Simulation summary

r²SCAN+rVV10 run on 2L WSSe (SWSe–SeWS, AbA BcB stacking), +2% in-plane biaxial strain, sites labeled bottom to top, uppercase for anions and lowercase for cations (remark: not checked against measurements) finished: net number of electrons transferred per unit area from the lower layer to the upper layer = 1.27 ×10¹² cm⁻²